Calculated properties

formula & symmetry & case & functional & result \\
\hline
orthorhombic rhenium dioxide & - & - & r²SCAN+rVV10 & maximum local magnetic moment 0.32 Bohr magnetons; magnetization 0.00 T; energy advantage of parallel spin alignment over the best alternative arrangement -23 meV per magnetic atom \\
CdGa$_{2}$SnP$_{4}$ (cadmium gallium tin phosphide) & I-42m & temperature: 300 & r²SCAN+rVV10 & c-axis κ$_{lat}$ at 300 K from first-principles Boltzmann transport (r²SCAN) 24.59 W/(m K) \\
ZrBe$_{2}$GeN$_{4}$ & I-42m & - & DD-RSH-CAM with spin-orbit coupling & computed E$_{g}$^dir − E$_{g}$ (DD-RSH-CAM) 0.41 eV \\
LiCu$_{2}$As (lithium copper arsenide) & F-43m & - & PBEsol & magnetization M 0.00 μB/atom \\